First-principles data

| crystal | space group | system | method | remark | defect formation enthalpy ΔHf [eV] |
|---|---|---|---|---|---|
| intermetallic TiAg | P4/nmm | neutral Ag vacancy, 32-atom cell, Ag-rich | DFT-LDA | - | 1.4 |
| H4Pb2CuO4Cl2 | P4mm | neutral O vacancy, 26-atom cell, from the pure elements | SevenNet-0 (machine-learned potential) | - | 3.3 |
| niobium hafnium telluride NbHfTe4 | P-6m2 | neutral Hf-on-Nb antisite defect, 24-atom cell, from the pure elements | MACE-MPA-0 (machine-learned potential) | doubtful: it includes the strain energy of another functional's geometry | -0.8 |
| CsScBr2Cl | Cmmm | neutral Sc vacancy, under +2.25% of biaxial strain in the (110) plane, 30-atom cell, from the pure elements | MACE-MPA-0 (machine-learned potential) | - | -1.9 |
| intermetallic Lu2IrAgBi2 | R3m | neutral Bi vacancy (4-fold site), 24-atom cell, from the pure elements | DFT (PBE) | - | 2.8 |
| ordered Hg0.5Zn0.5Se | R3m | neutral Zn vacancy, 28-atom cell, from the pure elements | DFT (PBEsol) | - | 2.6 |
| HfPtS2Se2 | Pm | neutral S-on-Pt antisite defect, 24-atom cell, from the pure elements | PBE+D3(BJ) | - | 1.9 |
| tantalum tungsten sulfide TaWS4 | P-3m1 | neutral S-on-Ta antisite defect, 36-atom cell, from the pure elements | DFT-LDA | doubtful: it includes the strain energy of another functional's geometry | 5.3 |